Crystal, Space group, Case, Theory, Remark, Result
K10PdPtAg2O4, I4/mmm, -, r²SCAN, -, ρ 3.095 g/cm3; average nearest-neighbor distance ⟨dNN⟩ 2.568 angstrom; unit cell dimension a 7.525 angstrom; unit-cell edge length c 18.42 angstrom; mean Pt–neighbor distance (2 nearest neighbors) 2.048 angstrom; mean Pd–neighbor distance (2 nearest neighbors) 2.056 angstrom
intermetallic La₂YSc, R3m, "(112̄0) slab, t_film = 3.5 Å", r²SCAN, -, average nearest-neighbor distance ⟨dNN⟩ 3.328 angstrom; separation of the film's two opposite outermost atomic planes 2.387 angstrom; shortest interatomic distance 3.185 angstrom
Al₄Ga₄N₇P, Cm, "neutral N vacancy (VN) (site 2 of 7), periodic cell with 32 atoms", r²SCAN, -, mean radial shift ⟨Δr⟩ of the defect's first neighbours (negative if inward) -0.076 angstrom; maximum host-atom displacement 0.264 angstrom
hafnium selenide Hf₄Se, -, "film with its surfaces parallel to the (100) planes, ≈8 Å thick, Hf → Sn substitution at the outermost Hf sites", N12, -, "near-Fermi-level density of states (DOS, window half-width ≈ 0.2 eV) 1.023 states/eV per atom"
Ga2BP3, P3m1, -, TM, -, hole effective mass (harmonic mean over directions) 0.253 m_0
intermetallic Pt₂NiAgAl₆, P3m1, -, HSE, doubtful: it includes the strain energy of another functional's geometry, enthalpy of formation -0.75 eV atom⁻¹
Sb₂SeTe₂, -, "neutral Te-on-Sb antisite defect (TeSb) (next to 2 Se and 4 Te) in a sheet, periodic cell with 20 atoms", r²SCAN, -, thickness between the outermost atoms 7.575 angstrom; mean radial shift ⟨Δr⟩ of the defect's first neighbours (negative if inward) 0.077 angstrom; maximum host-atom displacement 0.196 angstrom
intermetallic TiNi₃Zn₂, P3̄m1, "(101̄0) slab, t_film = 10.6 Å", GGA-PBEsol, -, workfunction 4.06 eV
TaTi3Mo2Pt2, I4mm, -, r²SCAN+SOC, doubtful: it includes the strain energy of another functional's geometry, enthalpy of formation -0.61 eV atom⁻¹
RhBaSbO₆, P312, -, r²SCAN, -, maximum site-projected spin moment 0.998 Bohr magnetons
intermetallic Pd₄Cu₃In₂, C2/m, "(100) slab, t_film = 8.0 Å", GGA-PBEsol, -, E_surf 1.54 J/m^2
intermetallic Mg₃LaAl₈, P3, "neutral Mg-on-Al antisite defect (MgAl) (site 2 of 4), 36-atom simulation cell, with respect to the elemental phases", r²SCAN+SOC, -, formation energy 0.42 eV